* MgAs2O6 (P-31m, trigonal), (11-20) face, t_film = 9.6 Å: DFT-LDA calculated lowest direct bandgap 2.099 eV